the KrF2(101)/BaSiO3(001) heterointerface was studied in r²SCAN+rVV10 with HSE06 band edges, where its valence-band offset (film minus the substrate) equals -1.91 eV and its conduction-band offset (film minus the substrate) equals -3.72 eV.

Within r²SCAN+rVV10 with HSE06 band edges, the YF3(101)/YOF(0001) heterointerface is found to have a valence-band offset (film minus the substrate) of -2.93 eV and a conduction-band offset (film minus the substrate) of 0.722 eV.

the RuTe2(111)/rhombohedral Al2O3(0001) heterointerface was studied in r²SCAN+rVV10 with HSE06 band edges, where its valence-band offset (film minus the substrate) equals 0.672 eV and its conduction-band offset (film minus the substrate) equals -6.82 eV.

Within r²SCAN+rVV10 with HSE06 band edges, the KPrO2(10-14)/Cu2ZnSnS4(001) heterointerface (remark: 4f levels left out) is found to have a valence-band offset (film minus the substrate) of -2.01 eV and a conduction-band offset (film minus the substrate) of 1.68 eV.

the InGaSb2(100) [zincblende (110)]/Pb2O3(100) heterointerface was studied in r²SCAN+rVV10 with HSE06 band edges, where its valence-band offset (film minus the substrate) equals 1.36 eV and its conduction-band offset (film minus the substrate) equals -0.519 eV.

the Ge2Sb2Te5(0001)/KI(100) heterointerface was studied in r²SCAN+rVV10 with HSE06 band edges, where its valence-band offset (film minus the substrate) equals 1.64 eV and its conduction-band offset (film minus the substrate) equals -2.74 eV.

Within r²SCAN+rVV10 with HSE06 band edges, the MgSc2S4(100)/MgSb2O6(001) heterointerface is found to have a valence-band offset (film minus the substrate) of 1.30 eV and a conduction-band offset (film minus the substrate) of 0.632 eV.

Within r²SCAN+rVV10 with HSE06 band edges, P63/mmc WS2(0001) on Pmc21 AlInN2(010) [wurtzite (10-10)] is found to have a valence-band offset (film minus the substrate) of 0.232 eV and a conduction-band offset (film minus the substrate) of -0.779 eV.

the HfO2(011) (Pbca)/CuAlS2(101) heterointerface was studied in r²SCAN+rVV10 with HSE06 band edges, where its valence-band offset (film minus the substrate) equals -3.44 eV and its conduction-band offset (film minus the substrate) equals -0.562 eV.

the Bi2Te2Se(0001)/trigonal Si3N4(10-10) heterointerface was studied in r²SCAN+rVV10 with HSE06 band edges, where its valence-band offset (film minus the substrate) equals 1.09 eV and its conduction-band offset (film minus the substrate) equals -4.76 eV.

Within r²SCAN+rVV10 with HSE06 band edges, the KI(100)/Ba2HfS4(001) heterointerface is found to have a valence-band offset (film minus the substrate) of -1.14 eV and a conduction-band offset (film minus the substrate) of 1.95 eV.

Within r²SCAN+rVV10 with HSE06 band edges, the hexagonal MoTe2(0001)/CdCN2(11-20) heterointerface is found to have a valence-band offset (film minus the substrate) of 0.0633 eV and a conduction-band offset (film minus the substrate) of -2.33 eV.

the GaAs(111)B/TlSe(100) heterointerface was studied in r²SCAN+rVV10 with HSE06 band edges, where its valence-band offset (film minus the substrate) equals -0.275 eV and its conduction-band offset (film minus the substrate) equals 0.508 eV.

Within r²SCAN+rVV10 with HSE06 band edges, F-43m AlAs(110) on P42/nmc HfO2(100), fit 2 is found to have a valence-band offset (film minus the substrate) of 3.77 eV and a conduction-band offset (film minus the substrate) of -0.550 eV.

the P2O5(100)/SrTiO3(110) heterointerface was studied in r²SCAN+rVV10 with HSE06 band edges, where its valence-band offset (film minus the substrate) equals -1.96 eV and its conduction-band offset (film minus the substrate) equals 2.31 eV.

the cubic ZnS(110)/SrCO3(001) heterointerface, lattice match 2 was studied in r²SCAN+rVV10 with HSE06 band edges, where its valence-band offset (film minus the substrate) equals 1.50 eV and its conduction-band offset (film minus the substrate) equals -1.50 eV.

Within r²SCAN+rVV10 with HSE06 band edges, the CaMg2As2(0001)/Cs2PbCl6(111) heterointerface is found to have a valence-band offset (film minus the substrate) of 1.54 eV and a conduction-band offset (film minus the substrate) of 0.956 eV.

the Pr2O2Te(103)/ZnTe(110) heterointerface was studied in r²SCAN+rVV10 with HSE06 band edges (remark: 4f levels left out), where its valence-band offset (film minus the substrate) equals -0.375 eV and its conduction-band offset (film minus the substrate) equals -0.163 eV.

Within r²SCAN+rVV10 with HSE06 band edges, the SiO2(100) (P43212)/Bi2Te2Se(0001) heterointerface is found to have a valence-band offset (film minus the substrate) of -3.05 eV and a conduction-band offset (film minus the substrate) of 4.24 eV.

Within r²SCAN+rVV10 with HSE06 band edges, F-43m AlP(111)A on P21 Te2O5(100), fit 2 is found to have a valence-band offset (film minus the substrate) of 1.21 eV and a conduction-band offset (film minus the substrate) of 0.138 eV.

the GaP(100)/SiO2(001) (P41212) heterointerface was studied in r²SCAN+rVV10 with HSE06 band edges, where its valence-band offset (film minus the substrate) equals 3.41 eV and its conduction-band offset (film minus the substrate) equals -1.94 eV.

Within r²SCAN+rVV10 with HSE06 band edges, the SrIn2O4(100)/MoSe2(0001) heterointerface is found to have a valence-band offset (film minus the substrate) of -1.41 eV and a conduction-band offset (film minus the substrate) of 0.678 eV.

the CdCN2(11-20)/MgO(100) heterointerface was studied in r²SCAN+rVV10 with HSE06 band edges, where its valence-band offset (film minus the substrate) equals 1.11 eV and its conduction-band offset (film minus the substrate) equals -1.99 eV.

Within r²SCAN+rVV10 with HSE06 band edges, the cubic GaN(100)/TiO2(100) (P42/mnm) heterointerface is found to have a valence-band offset (film minus the substrate) of 0.235 eV and a conduction-band offset (film minus the substrate) of -0.135 eV. In experiments on the interface of GaN with TiO2, the valence band offset is 0.09 eV (GaN's edge is the higher, oxidised Ti film, XPS) and the conduction band offset is 0.34 eV (GaN's edge is the higher, oxidised Ti film, XPS).

Within r²SCAN+rVV10 with HSE06 band edges, Pnma P2O5(100) on Fm-3m KCl(110) is found to have a valence-band offset (film minus the substrate) of -3.56 eV and a conduction-band offset (film minus the substrate) of -2.54 eV.

the PbO(100)/WSe2(0001) heterointerface was studied in r²SCAN+rVV10 with HSE06 band edges, where its valence-band offset (film minus the substrate) equals -0.521 eV and its conduction-band offset (film minus the substrate) equals 0.963 eV.

the Bi2S3(100)/GdGaO3(001) heterointerface was studied in r²SCAN+rVV10 with HSE06 band edges (remark: 4f levels left out), where its valence-band offset (film minus the substrate) equals 1.37 eV and its conduction-band offset (film minus the substrate) equals -2.82 eV.

the Bi2Al4O9(100)/CoF2(100) heterointerface, lattice match 2 was studied in r²SCAN+rVV10 with HSE06 band edges, where its valence-band offset (film minus the substrate) equals 2.09 eV and its conduction-band offset (film minus the substrate) equals 0.981 eV.

Within r²SCAN+rVV10 with HSE06 band edges, the SrF2(110)/SiO2(100) (P41212) heterointerface, lattice match 2 is found to have a valence-band offset (film minus the substrate) of -0.706 eV and a conduction-band offset (film minus the substrate) of 0.809 eV.

Within r²SCAN+rVV10 with HSE06 band edges, the BiInO3(100)/Sb2Se3(100) heterointerface is found to have a valence-band offset (film minus the substrate) of -1.25 eV and a conduction-band offset (film minus the substrate) of 1.25 eV.

Within r²SCAN+rVV10 with HSE06 band edges, P4mm BaTiO3(110) on Fm-3m Mg2Si(111), fit 2 is found to have a valence-band offset (film minus the substrate) of -3.29 eV and a conduction-band offset (film minus the substrate) of -0.546 eV.

the 4H SiC(0001)A/InS(101) heterointerface was studied in r²SCAN+rVV10 with HSE06 band edges, where its valence-band offset (film minus the substrate) equals 0.329 eV and its conduction-band offset (film minus the substrate) equals 1.58 eV.